DFT results

1. monoclinic SrTiGeO5 in P2_1/c, monoclinic, +2.4% biaxial (001) strain at constant perpendicular cell length: DFT-PBEsol energy relative to the unstrained cell 12.54 meV/atom, mean in-plane stress, positive in tension 6.261 GPa
2. cubic VRuSi in F-43m, cubic: MACE-MPA-0 (machine-learned potential) volume 15.9 Å³ per atom
3. Mo6InSe8 Chevrel phase, +2% (0001) biaxial strain: GFN1-xTB (tight binding) volume 20.5 Å³ per atom
4. trigonal NbReS2Se2 in P3m1, trigonal: DFT-PBE (remark: doubtful: it includes the strain energy of another functional's geometry) energy of formation -0.56 eV per atom
5. tetragonal LaAu2Si2 in I4/mmm, tetragonal, -1.5% biaxial (001) strain at constant perpendicular cell length: PET-MAD-S 1.6 (machine-learned potential) energy relative to the unstrained cell 6.821 meV/atom, mean in-plane stress, positive in tension -3.894 GPa
6. CuPt-ordered GaAlAs2 in R3m, rhombohedral, at 1 gigapascals: HSE06@PBE calculated smallest direct gap 1.482 eV
7. spinel LiV2O4, -1.5% uniaxial deformation along [001]: DFT-PBEsol density of states within about 0.4 eV of the Fermi level 0.645 states/eV per atom, spin polarisation near the Fermi level 62.20 %, largest spin moment on one atom 0.938 μB, energy relative to the unstrained cell 1.007 meV/atom, uniaxial stress, positive in tension -2.127 GPa
8. rhombohedral Mg3Zn2O5 in R-3m, rhombohedral: SevenNet-l3i5 (machine-learned potential) energy of formation -2.14 eV per atom
9. Ruddlesden-Popper barium orthoplumbate in I4/mmm, tetragonal, +3.6% shear deformation between [001] and [110]: PET-OMAD-S (machine-learned potential) lowest optical phonon at the zone centre (negative if imaginary) 60.21 cm⁻¹
10. rhombohedral NaYF4 (sodium yttrium fluoride) in R-3m, rhombohedral, same cell size and shape as NaInF4: DFT (LDA) mean distance to the nearest neighbour 2.182 Å, mean distance from the Y site to its 8 nearest neighbours 2.203 Å
11. trigonal RuNiCu in P3m1, trigonal: DFT-PBEsol (remark: doubtful: it includes the strain energy of another functional's geometry) energy of formation 0.19 eV per atom
12. TiSiO4 in R-3m: SevenNet-l3i5 (machine-learned potential) energy of formation -2.91 eV per atom